First-principles data

α-Al2O3 [R-3c], O self-interstitial adjacent to a Si-for-Al substitution, charge 0, spin 1/2, about C1 symmetry, nucleus: O with 3 Al at 1.85 to 2.16 Å and 2 O at 1.89 to 2.08 Å, part of the defect and with the most spin by DD-PBE0 on HSE06 geometries (remark: this charge is never the stable one) → isotropic ¹⁷O hyperfine constant A_iso -78.9 MHz, anisotropic ¹⁷O hyperfine coupling constant b (A∥ = a + 2b) -87.4 MHz, ¹⁷O quadrupolar coupling constant C_Q -7.40 MHz, spin-up minus spin-down electron count in the atom's Voronoi cell 0.494 electrons
monoclinic HfO2 [P21/c], Ba on Hf's site next to interstitial Cu, charge +1, spin 1, about C1 symmetry, nucleus: O with 1 Cu at 1.90 Å, 2 Hf at 2.02 to 2.14 Å and 1 Ba at 2.44 Å, 1.9 Å from the atom with the most spin by PBEsol on HSE06 geometries → isotropic ¹⁷O hyperfine constant A_iso -16.9 MHz, anisotropic ¹⁷O hyperfine coupling constant b (A∥ = a + 2b) -8.75 MHz, ¹⁷O quadrupolar coupling constant C_Q -4.64 MHz, spin-up minus spin-down electron count in the atom's Voronoi cell 0.108 electrons
HfZrO4 [Pc], C-for-O substitution adjacent to an Al-for-Zr substitution, polar orthorhombic phase, Hf and Zr in alternate (001) planes, charge 0, spin 1/2, on the O site with 1 Hf and 2 Zr at a mean 2.11 Å, about C1 symmetry, nucleus: O with 2 Hf at 2.03 to 2.14 Å and 1 Zr at 2.09 Å, 2.73 Å from the atom with the most spin by r2SCAN on HSE06 geometries (remark: in a test radical the isotropic part was over 25% off the all-electron value) → isotropic ¹⁷O hyperfine constant A_iso -12.1 MHz, anisotropic ¹⁷O hyperfine coupling constant b (A∥ = a + 2b) -4.44 MHz
monoclinic ZrO2 [P21/c], Ca on Zr's site next to a vacancy of O, charge +1, spin 1/2, on the O site with 3 Zr at a mean 2.09 Å, about C1 symmetry, nucleus: O with 4 Zr at 2.15 to 2.27 Å, 2.73 Å from the atom with the most spin by DD-PBE0 on HSE06 geometries (remark: this charge is never the stable one) → isotropic ¹⁷O hyperfine constant A_iso -3.87 MHz, anisotropic ¹⁷O hyperfine coupling constant b (A∥ = a + 2b) -3.88 MHz, ¹⁷O quadrupolar coupling constant C_Q -0.84 MHz, spin-up minus spin-down electron count in the atom's Voronoi cell 0.019 electrons